Calculations on a neutral N vacancy (site 2 of 4) in Hf3Zr5N8 [P-1] (32-atom cell, from the pure elements) with GGA-PBEsol yield an energy of formation of 3.39 eV.
Calculations on a neutral Ga-on-P antisite defect (Ga_{P}) (site 3 of 7) in Ga4Al4NP7 [No. 8] (32-atom supercell) with r²SCAN yield a mean outward displacement of first-shell atoms from the defect site of 0.093 Å and a maximum change in position of a host atom of 0.172 Å.
With PET-OMAD-S (machine-learned potential), we obtain for LaCdIn2Al4 [No. 123] a V/N of 22.9 Å^3/atom.
Calculations on a W-on-Ti substitution (W_{Ti}) (site 5 of 5) in Hf2ZrTi5N8 [No. 160] (with 20% tungsten) with r2SCAN+SOC yield a density of states N(E) averaged over approximately EF ± 0.4 eV of 0.396 states/eV per atom.
Calculations on La8CuSn2 [No. 2] with r²SCAN yield a unit-cell parameter a of 5.287 Å, a cell length b of 6.977 Å and a c-axis length of 10.44 Å.
With HSE, we obtain for CoPtCuAl5 (110) [No. 99] (thickness t = 10.0 Å) a density of states N(E) averaged over approximately EF ± 0.2 eV of 0.289 states/eV per atom, a spin polarization around the Fermi energy of -0.13 % and a largest single-site spin moment (m_max) of 1.606 μ_B.
With r²SCAN, we obtain for Ti6TlSnC2 [Fm-3m] a ρ_calc of 6.941 g/cm^3, an avg. NN distance rNN of 2.292 Å, a unit-cell parameter a of 8.467 Å, an average distance between Sn and its 12 nearest neighbours of 2.993 Å and an average distance between Tl and its 12 nearest neighbours of 2.993 Å.
With r²SCAN, we obtain for a La-on-Ca substitution (La_{Ca}) (next to 8 Ag) in Ca3Ag2Ga [No. 123] (with 16.7% lanthanum) a unit-cell parameter a of 3.666 Å, a c-axis length of 11.24 Å, a mean distance between the dopant and its 8 nearest neighbours of 3.244 Å and a volumetric strain based on volume per atom of 1.677 %.